DFT results

indium aluminum antimonide (InAlSb₂) (space group I-42d, tetragonal) / HSEsol / E_f -0.23 eV/atom
lithium strontium lanthanum fluoride (LiSrLaF₆) (space group P3, trigonal) / r2SCAN+rVV10 / E_f -4.12 eV/atom
sodium chloride (NaCl) (space group P6₃/mmc, hexagonal) / r2SCAN / E_f -2.04 eV/atom; vs experiment: NaCl (halite, Fm-3m): formation enthalpy -411.15 kJ/mol (298 K)
sodium manganese scandium oxide (NaMn₂ScO₆) (space group P2₁/m, monoclinic) / r2SCAN / E_f -2.45 eV/atom
Ti-Rh-Cd compound Ti₄RhCd (space group P4/mmm, tetragonal) / r2SCAN / E_f -0.35 eV/atom
Mn-Ta-Al compound Mn₂TaAl (space group Fm-3m, cubic) / r2SCAN / E_f -0.22 eV/atom
potassium tungsten oxide (KWO₃) (space group Pm-3m, cubic) / PBE / E_f -2.12 eV/atom
Mn₃O(OH)₅ (space group P1, triclinic) / r2SCAN+U+rVV10 / E_f -1.50 eV/atom
LiMn2AsS (space group P4mm) / r2SCAN / E_f -0.84 eV/atom
MnRh (space group Pbcm) / PBE / E_f -0.11 eV/atom
TlOCl (space group P4/nmm, tetragonal) / r2SCAN+rVV10 / E_f -0.82 eV/atom
ruthenium chromium silicide (Ru₂CrSi) (space group Fm-3m, cubic) / r2SCAN / E_f -0.52 eV/atom